compound; system; theory; remark; Bader charge of Tl [e]; spin moment of the whole cell (N↑ − N↓) [μ_B]
an extra Tl atom in hydrogenated amorphous silicon nitride (SiN:H) with 20% H; charge +3, mean over cells' lowest sites; r2SCAN; "the glass is a bond-switching model; the guest binds to a flaw of the glass in some cells"; 0.72; 0